{"compound": "ordered Cd0.4Zn0.6S0.2Se0.8 (1 0 0) surface", "space_group": "C2", "system": "4.6 Å film", "method": "HSE06", "conduction band minimum below the vacuum level [eV]": 4.20}
{"compound": "Cd4SiSe6", "space_group": "Cc", "system": "In incorporated on the Si sublattice, 1 in 4", "method": "r²SCAN+D4", "remark": "doubtful", "net μ_spin per cell [Bohr magnetons]": 0.290, "largest local spin magnetic moment μ_spin [Bohr magnetons]": 0.097}
{"compound": "inverse trirutile Cr2WO6", "space_group": "P42/mnm", "system": "(100) surface, 6.8 Å film", "method": "PBEsol", "remark": "not the ground state", "magnetization M [Bohr magnetons per atom]": 0.66}
{"compound": "Na2CdBr3Cl", "space_group": "Amm2", "method": "PBEsol", "Voigt–Reuss–Hill shear modulus [GPa]": 9.38, "VRH Young's modulus [GPa]": 23.57, "highest Gamma-point phonon wavenumber of the calculated cell [cm^-1]": 192.9, "ΔE_mix vs. Cmmm Na2CdBr4 and Cmmm Na2CdCl4 [meV per atom]": 5.340, "ν (Hill average)": 0.256, "polycrystalline longitudinal elastic wave velocity vl [km s⁻¹]": 2.793}
{"compound": "Pd6Ag5Bi (0 1 0) surface", "space_group": "Cmmm", "system": "6.2 Å film", "method": "optB88-vdW", "workfunction [eV]": 5.06}
{"compound": "Si3Ge2C", "space_group": "Cmc21", "method": "GFN1-xTB (tight binding)", "incompressibility [GPa]": 111}
{"compound": "Li3LuBr6", "space_group": "C2", "system": "neutral Lu-site vacancy, 50-atom cell", "method": "rev-vdW-DF2", "net μ_spin per cell [Bohr magnetons]": 1, "largest local spin magnetic moment μ_spin [Bohr magnetons]": 0.181}
{"compound": "Sc4SiS3", "space_group": "I4/mmm", "method": "SCAN+rVV10", "density of states within about 0.4 eV of the Fermi energy [states/eV per atom]": 0.358}
{"compound": "Ba2CdWO6", "space_group": "I4/m", "system": "Ca substituting for Ba, 1 in 6", "method": "SOGGA", "calculated widest band gap in the vicinity of the Fermi level [eV]": 3.200, "calculated occupied-unoccupied gap [eV]": 3.200}
{"compound": "Nb2Sn", "space_group": "I4/mmm", "method": "MACE-MPA-0 (machine-learned potential)", "lowest q = 0 optical phonon frequency ν_opt (minus sign if imaginary) [cm^-1]": 145.1}
{"compound": "Fe2Ni3", "space_group": "C2/m", "method": "PBEsol", "incompressibility [GPa]": 215}
{"compound": "ordered Hf0.5Zr0.5S2", "space_group": "C2/m", "system": "sheet, 2 layers", "method": "HISS", "calculated bandgap energy [eV]": 2.40}
{"compound": "Ga5PAs2Sb2", "space_group": "Cm", "system": "(010) surface, 4.1 Å film", "method": "HSE06", "calculated minimum direct energy gap [eV]": 2.157}
{"compound": "Rb3O4F (1 0 0) surface", "space_group": "I4/mmm", "system": "10.1 Å film", "method": "HSE06", "density of states within about 0.2 eV of the Fermi energy [states/eV per atom]": 0.468}
{"compound": "GdAg2", "space_group": "I4/mmm", "method": "v2-sregTM", "calculated bandgap energy [eV]": 0.00}
{"compound": "V2Fe", "space_group": "P-3m1", "system": "(10-10) surface, 14.0 Å film", "method": "BEEF-vdW", "density of states within about 0.2 eV of the Fermi energy [states/eV per atom]": 0.928}
{"compound": "SrCuO4", "space_group": "P-1", "method": "r²SCAN+D3(BJ)", "remark": "doubtful", "hole effective mass (harmonic mean over directions) [m_0]": 3.449}
{"compound": "Hf2InN (11-20) surface", "space_group": "R3m", "system": "9.6 Å film", "method": "TASK", "workfunction [eV]": 3.00}
{"compound": "Cu3Al", "space_group": "I4/mmm", "method": "OFR2", "density of states within about 0.4 eV of the Fermi energy [states/eV per atom]": 0.296}
{"compound": "In2Al", "space_group": "Fddd", "system": "neutral Al self-interstitial, 36-atom cell, In-rich", "method": "MS-PBEl", "remark": "doubtful: it includes the strain energy of another functional's geometry", "ΔEf [eV]": 0.14}
{"compound": "ScRh6As4", "space_group": "P-6m2", "system": "neutral As-site vacancy (6-fold site), 33-atom cell, from the pure elements", "method": "SCAN", "remark": "doubtful: it includes the strain energy of another functional's geometry", "ΔEf [eV]": 2.73}
{"compound": "lead iodide (PbI2)", "space_group": "P3m1", "system": "sheet, 1 layer", "method": "PET-OMat-S (machine-learned potential)", "remark": "doubtful: it includes the strain energy of another functional's geometry", "formation energy from the elements [eV atom⁻¹]": -0.80}
{"compound": "ordered Ga0.25Al0.75As0.75Sb0.25 (11-20) surface", "space_group": "P3m1", "system": "6.1 Å film", "method": "PBEsol", "ionisation energy [eV]": 5.18}
{"compound": "Pb4CdS5 (1 0 0) surface", "space_group": "I4/m", "system": "9.2 Å film", "method": "HSE06", "nearest-neighbor distance averaged over all atoms [angstrom]": 2.686, "geometric slab thickness excluding atomic radii [angstrom]": 8.410, "min. internuclear distance [angstrom]": 2.595}
{"compound": "BaAuAl2Ge (1 0 0) surface", "space_group": "I4mm", "system": "13.3 Å film", "method": "r²SCAN", "workfunction [eV]": 3.44}
{"compound": "MgFeO2", "space_group": "P4/mmm", "method": "LAK", "remark": "doubtful: it includes the strain energy of another functional's geometry", "ΔE_mix vs. Fm-3m FeO and Fm-3m MgO [meV per atom]": 59.95}
{"compound": "Nb2VW", "space_group": "Fm-3m", "system": "(110) surface, 6.7 Å film", "method": "r²SCAN", "nearest-neighbor distance averaged over all atoms [angstrom]": 2.726, "geometric slab thickness excluding atomic radii [angstrom]": 4.515, "min. internuclear distance [angstrom]": 2.684}
{"compound": "Pt3B2", "space_group": "R-3c", "method": "r²SCAN", "density of states within about 0.4 eV of the Fermi energy [states/eV per atom]": 0.145}
{"compound": "Tl2ZrSe3 (0 1 0) surface", "space_group": "P21/m", "system": "8.0 Å film", "method": "HSE06", "calculated minimum direct energy gap [eV]": 2.648}
{"compound": "α-sodium monouranate", "system": "Mg incorporated on the Na sublattice, 1 in 8", "method": "r²SCAN", "ΔE_sub [eV]": -0.85}
{"compound": "Ba3CaRu2O8Cl", "space_group": "Cm", "system": "middle pair", "method": "r²SCAN", "minimum distance between the two chlorine atoms [angstrom]": 3.678}
{"compound": "Au2Zn3", "space_group": "P-3m1", "system": "(11-20) surface, 8.6 Å film", "method": "HSE06", "workfunction [eV]": 4.50}